Simulation summary

Q: What does r2SCAN, with a core hole give for Ho2MgSi2 (P4/mbm) (element: Mg)?
A: The site-averaged magnesium 2p3/2 XPS binding energy calculated with a core hole is 49.19 eV and the largest Mg 2p3/2 core-level shift between any two sites is 0.00 eV.